{"formula": "wurtzite ZnO", "sg": "P6₃mc, No. 186", "case": "chromium incorporated on the zinc sublattice (Cr_Zn), charge +1, spin 3/2, about Cs symmetry, nucleus: Zn with 4 O at 1.95 to 2.03 Å, 3.29 Å from the atom with the most spin, mean of 2 alike", "xc": "PBEsol on HSE06 geometries", "C_Q(⁶⁷Zn) [MHz]": 11.9, "net spin within the atom's Voronoi cell [electrons]": 0.007}